{"formula": "Fe7Co3PdNi3", "sg": "P4mm", "case": "+1.8% shear strain between [001] and [100]", "xc": "SevenNet-0 (machine-learned potential)", "energy relative to the unstrained cell [meV/atom]": 0.789, "shear stress [GPa]": 1.223}
{"formula": "tetragonal Pd2Pt2Al", "sg": "I4/mmm", "case": "+3% uniaxial strain parallel to [100]", "xc": "HSE", "calculated band gap [eV]": 0.00}
{"formula": "orthorhombic YbI2", "sg": "Pnnm", "case": "sheared by +1.8% between the [001] and [100] axes", "xc": "HSE", "onset of strong absorption (10 per μm) [eV]": 5.547, "reflectance at 589 nm [%]": 10.41, "refractive index at 589 nm": 1.952, "extinction coefficient at 589 nm": 0.000, "refractive index at 193 nm": 2.713, "extinction coefficient at 193 nm": 1.060}
{"formula": "tetragonal ZrHg2Sb", "sg": "I-4m2", "case": "(001)-plane biaxial strain: -1.6%", "xc": "GGA-PBEsol", "volume [Å³ per atom]": 21.3}
{"formula": "monoclinic CoAsO4", "sg": "C2/m", "xc": "r2SCAN+rVV10", "bulk modulus [GPa]": 92}
{"formula": "tetragonal Mo2P", "sg": "I4/mcm", "xc": "PET-OMAD-S (machine-learned potential)", "elastic constant C44 [GPa]": 81.13, "Poisson's ratio (Hill average)": 0.332, "longitudinal speed of sound in a polycrystal [km/s]": 6.530, "transverse speed of sound in a polycrystal [km/s]": 3.275, "elastic Debye temperature [K]": 456.4}
{"formula": "cubic ZrCu3S4", "sg": "P-43m", "case": "(001)-plane biaxial strain: -1%", "xc": "r²SCAN", "density of states within about 0.2 eV of the Fermi level [states/eV per atom]": 1.006, "energy relative to the unstrained cell [meV/atom]": 1.307, "mean in-plane stress, positive in tension [GPa]": -0.916}
{"formula": "tetragonal Pt2NiSn", "sg": "P4/mmm", "xc": "PET-OMat-S (machine-learned potential)", "bulk modulus [GPa]": 182}